Simulation summary

Task: estimate the DFT (LDA) result for a substitutional Te impurity at the Cl site (Te_{Cl}) in CdC₄N₂H₄Cl₂ (space group C2/m) (1 in every 4 substituted) (remark: doubtful).
Answer: ΔE_sub 3.32 eV